First-principles data

r2SCAN+rVV10 gives Th2InSb (R-3m, rhombohedral) a magnetization M of 0.00 Bohr magnetons per atom. r2SCAN meta-GGA gives Sr2ZnIrO6 (P21/c) a maximum local moment m_max of 1.14 μ_B, a μ0M of 0.00 T and a lowest energy among non-FM spin configurations, referenced to FM of -42 meV per magnetic atom. r2SCAN meta-GGA predicts that ZrVN (P4/nmm, tetragonal) has an average volume per atom of 12.7 A^3/atom. DD-r2SCANH with spin-orbit coupling predicts that CuSi2P3 (Cc, monoclinic) has a computed E_gap of 0.90 eV. r2SCAN+rVV10 gives BiMgTaO6 (P42nm) a shear modulus of elasticity of 82 GPa and a Young's modulus E of 212 GPa. r2SCAN meta-GGA gives TlV3O6 (P2_1/m, monoclinic) (remark: the magnetic order is undecided) a magnetization M of 0.40 Bohr magnetons per atom. DFT (PBEsol) gives the (11-23) surface of hR24-WB3 (R-3m) an E_vac − EF of 4.96 eV. r2SCAN meta-GGA predicts that CaCu5-type LaCu5 (P6/mmm, hexagonal) has an average volume per atom of 15.6 A^3/atom.